First-principles data

formula	symmetry	system	theory	result
intermetallic Ta$_{11}$TiSn$_{2}$Pb$_{2}$	C2	-	DFT-HSE06	N(E) within ~0.4 eV of E$_{F}$ 0.749 states/eV per atom
intermetallic Sc$_{3}$Pd$_{2}$Zn$_{7}$	C2/m	point defect $\mathrm{Cd_{Pd}}$, 1 in 6	DFT-HSE06	N(E) within ~0.4 eV of E$_{F}$ 0.527 states/eV per atom
ZrFeMnSi2	I-4m2, tetragonal	titanium incorporated on the zirconium sublattice (Ti_Zr), site fraction 1/5	DFT-r2SCAN	N(E) within ~0.4 eV of E$_{F}$ 0.450 states/eV per atom; spin polarization near E$_{F}$ 16.72 %; total magnetization of the cell 24.04 μ_B; highest spin magnetic moment among all atomic sites 2.847 μ_B
Y3Pd2Cu	P-3m1	Ag substituting for Pd (site 3 of 3), 1 in 12	DFT-HSE06	N(E) within ~0.4 eV of E$_{F}$ 0.554 states/eV per atom
Mg5ZnGa2	P63/mmc	Au substituting for Mg (4-fold site), 1 in 30	rMS-RPBEl	N(E) within ~0.4 eV of E$_{F}$ 0.284 states/eV per atom
Sr$_{2}$Ir$_{4}$AlGe$_{3}$ (strontium iridium aluminum germanide)	P-4m2	point defect $\mathrm{V_{Ge}}^{0}$ (4-fold site), 30-atom cell	DFT-PBEsol	N(E) within ~0.4 eV of E$_{F}$ 0.399 states/eV per atom
Co$_{2}$HfSi$_{2}$ (cobalt hafnium silicide)	I4/mmm	point defect $\mathrm{In_{Hf}}$, 20% In	MVS	N(E) within ~0.4 eV of E$_{F}$ 0.567 states/eV per atom
intermetallic ZrTiCu	P4/nmm	-	r²SCAN+rVV10+SOC	N(E) within ~0.4 eV of E$_{F}$ 0.710 states/eV per atom
Y$_{8}$Pt$_{3}$PSe$_{4}$	R-3m	-	r²SCAN+SOC	N(E) within ~0.4 eV of E$_{F}$ 0.573 states/eV per atom
intermetallic TiAg$_{2}$Al$_{9}$	P4/mmm	-	OFR2	N(E) within ~0.4 eV of E$_{F}$ 0.414 states/eV per atom
MgCuSnS$_{4}$ (magnesium copper tin sulfide)	Imma	point defect $\mathrm{Zn_{Mg}}$, 1 in 4	WC	N(E) within ~0.4 eV of E$_{F}$ 0.624 states/eV per atom
intermetallic Zr$_{2}$PdNi$_{3}$Al$_{2}$	P3m1	point defect $\mathrm{Ga_{Al}}$ (next to 3 Ni and 3 Pd), 1 in 8	r²SCAN+SOC	N(E) within ~0.4 eV of E$_{F}$ 0.572 states/eV per atom
Ca$_{2}$MgPt$_{4}$Si$_{3}$ (calcium magnesium platinum silicide)	P-4m2	-	DFT-HSE06	N(E) within ~0.4 eV of E$_{F}$ 0.395 states/eV per atom
Ba2CuGa3Al4	P-4m2	neutral Ga vacancy (5-fold site), 30-atom cell	DFT-HSE06	N(E) within ~0.4 eV of E$_{F}$ 0.302 states/eV per atom
intermetallic Ru$_{3}$Ir$_{2}$	P-6m2	point defect $\mathrm{Au_{Ir}}$ (site 1 of 2), 25% Au	r²SCAN+D3(BJ)+SOC	N(E) within ~0.4 eV of E$_{F}$ 0.907 states/eV per atom
keithconnite (Pd$_{20}$Te$_{7}$)	-	point defect $\mathrm{Sn_{Pd}}$ (site 1 of 4), 1 in 20	DFT-HSE06	N(E) within ~0.4 eV of E$_{F}$ 0.350 states/eV per atom
intermetallic Sc$_{2}$AgGa	Fm-3m	-	DFT (LDA)	N(E) within ~0.4 eV of E$_{F}$ 0.856 states/eV per atom
intermetallic YZr$_{11}$	P6/mmm	-	DFT-PBEsol	N(E) within ~0.4 eV of E$_{F}$ 1.264 states/eV per atom
AgCu$_{2}$SnSe$_{4}$ (silver copper tin selenide)	I-42m	point defect $\mathrm{In_{Sn}}$, 1 in 4	optPBE-vdW	N(E) within ~0.4 eV of E$_{F}$ 0.550 states/eV per atom
Hf3VC2As2	P3m1	neutral H interstitial, 32-atom cell	DFT (LDA)	N(E) within ~0.4 eV of E$_{F}$ 0.417 states/eV per atom
Sb$_{2}$NiCS$_{2}$	Cm	-	DFT-HSE06	N(E) within ~0.4 eV of E$_{F}$ 0.334 states/eV per atom
MgWSe4	P2/c	-	DFT-r2SCAN	N(E) within ~0.4 eV of E$_{F}$ 0.217 states/eV per atom
intermetallic Au$_{6}$Cu$_{3}$Ga$_{2}$	P-1	-	DFT-PBEsol	N(E) within ~0.4 eV of E$_{F}$ 0.292 states/eV per atom
W4Ni3	P1	-	DFT-HSE06	N(E) within ~0.4 eV of E$_{F}$ 0.619 states/eV per atom